When interstitial iodine in W in No. 223 (lowest-energy site, I coordinated by 9 W, host W pushed off lattice sites) is calculated with r2SCAN, the minimum I-W distance is 2.42 Å and the off-centre distance of iodine from the closest ideal tungsten site (vacated) is 0.92 Å.